Computed values

Co4In3Sn2Sb (space group P3m1) / vdW-DF-C09 / D(E) averaged from about 0.2 eV below to about 0.2 eV above EF: 0.893 states/eV per atom
SbNS2F6 (space group C2/m), P = 2 GPa / mBJ / calculated band gap: 3.09 eV
Nb3Pt5 (space group P4/mmm) / PET-OMat-S (machine-learned potential) / V/N: 16.3 Å3/atom
RhNiAgIn3 (space group Amm2), +2% biaxial strain in the (001) plane / BEEF-vdW / D(E) averaged from about 0.2 eV below to about 0.2 eV above EF: 0.488 states/eV per atom / average in-plane stress (tensile positive): 2.512 GPa
Au5Al (space group P4/mmm) / hybrid DFT (HSE06) (remark: doubtful: it relaxed to a cell whose proportions differ from the given one's by over 8%) / V/N: 17.1 Å3/atom
CaAgBi (space group P-6m2) / PET-OMat-S (machine-learned potential) / Voigt–Reuss–Hill shear modulus: 18.03 GPa / polycrystalline Young's modulus (Hill): 46.77 GPa / elastic stiffness coefficient c11: 84.88 GPa / elastic stiffness coefficient c12: 44.56 GPa / elastic stiffness coefficient c13: 21.10 GPa / elastic stiffness coefficient c33: 40.09 GPa
HfRhP (space group Pnma) / DFT (PBEsol) / minimum optical phonon frequency ω_min at the Γ point (imaginary modes negative): 96.84 cm-1
CuAg3V4O12 (space group Immm), +1.5% biaxial strain in the (001) plane / DFT (PBEsol) / cell length a: 7.449 Å / unit cell dimension b: 7.449 Å / cell length c: 7.298 Å / crystal density: 6.421 g/cm^3 / nearest-neighbor distance averaged over all atoms: 1.977 Å / smallest first-neighbour distance of copper: 2.015 Å
calcium arsenide (CaAs) (space group P63/mmc), atoms initially in the NiAs-type arrangement / r²SCAN+D3(BJ) (remark: doubtful: it includes the strain energy of another functional's geometry) / ΔE (vs. P-62m phase): 336.9 meV per atom
tin hafnium oxide (SnHfO4) (space group Cc) / SCAN / electron effective mass m*: 0.91 m_0
titanium cobalt iridium antimonide (Ti4Co3IrSb4) (space group P-43m) / DFT (r2SCAN) / absorption edge at α = 10 μm⁻¹: 1.847 eV / optical reflectance for 589 nm light: 59.27 % / refractive index at 193 nm: 1.672 / k at 193 nm: 2.105
Cd2Zn3S2Te3 (space group R3m) / hybrid DFT (HSE06) / cell length a: 4.262 Å / cell length c: 52.49 Å / crystal density: 5.236 g/cm^3 / nearest-neighbor distance averaged over all atoms: 2.560 Å / smallest first-neighbour distance of tellurium: 2.633 Å / maximum first-shell Te–neighbour separation r_max: 2.804 Å
Rb2TeCl4Br2 (space group I4/mmm), uniaxial strain ∥ [110]: +1.6%, transverse dimensions constant / DFT (PBEsol) / electron effective mass m*: 0.48 m_0
lead magnesium selenide (Pb3MgSe4) (space group R-3m) / optB88-vdW (remark: doubtful: it includes the strain energy of another functional's geometry) / enthalpy of formation: -0.81 eV atom⁻¹
HfRe2S3Se2Te (space group Cm) / r²SCAN+rVV10 / electron effective mass m*: 1.21 m_0
intermetallic RuNi5 (space group Amm2) / DFT-LDA (remark: doubtful: it includes the strain energy of another functional's geometry) / enthalpy of formation: 0.10 eV atom⁻¹
YCr4Cu3O12 (space group Im-3) / rMS-RPBEl (remark: doubtful) / calculated band gap: 0.00 eV
Al2STe2 (space group Imm2) / hybrid DFT (HSE06) / electron effective mass m*: 0.35 m_0
Mn2FePd9 (space group P-3m1) / DFT (r2SCAN) / enthalpy of formation: -0.31 eV atom⁻¹
intermetallic CoIr2In3 (space group P-3m1), cell parameters taken from CoNi2In3 / DFT (PBEsol) / magnetic moment: 0.11 μB per atom
barium calcium manganese oxide (BaCaMnO4) (space group I4mm) / MACE-MPA-0 (machine-learned potential) / V/N: 14.1 Å3/atom
Cu3AsS4 (space group I-42m), under biaxial strain of -1.2% in the (100) plane / PET-OMAD-S (machine-learned potential) / strain-induced change in total energy: 1.311 meV per atom / average in-plane stress (tensile positive): -0.989 GPa
magnesium calcium zinc oxide (MgCa2ZnO4) (space group Pmm2) / r²SCAN+D3(BJ) / enthalpy of formation: -2.59 eV atom⁻¹
HfTi2S6 (space group C2/m) / DFT (PBEsol) / V/N: 20.1 Å3/atom
Hf5Zn4Al (space group P4/mmm) / OFR2 / enthalpy of formation: -0.23 eV atom⁻¹
C4H16Cl6N2Pt (space group Immm), -2.4% uniaxial strain parallel to [100] / WC (remark: doubtful) / orientationally averaged effective hole mass (harmonic average): 4.873 m_0
CaIrO3-type Fe2O3, under biaxial strain of -2.4% in the (010) plane / DFT (r2SCAN) / maximum first-shell O–neighbour separation r_max: 2.014 Å / out-of-plane strain ε⊥ for the (010) orientation: 1.386 %
Nb2W2CN2 (space group Imm2), on the lattice of Nb2Cr2CN2 / hybrid DFT (HSE06) / D(E) averaged from about 0.2 eV below to about 0.2 eV above EF: 0.254 states/eV per atom
intermetallic Hf3TaSn2 (space group P-3m1) / hybrid DFT (HSE06) / D(E) averaged from about 0.2 eV below to about 0.2 eV above EF: 0.335 states/eV per atom
Mn6FeInO2 (space group Fm-3m) / BLYP / calculated band gap: 0.00 eV
intermetallic YNiIn (space group C2/m) / DFT-LDA (remark: doubtful: it includes the strain energy of another functional's geometry) / enthalpy of formation: -0.49 eV atom⁻¹
Ca3Al3Sn2NbO14 (space group P321) / DFT (PBEsol) (remark: doubtful: the cell is unstable against strain in DFT) / elastic stiffness coefficient c13: 75.48 GPa / elastic stiffness coefficient c33: 229.0 GPa / elastic stiffness coefficient c44: 19.30 GPa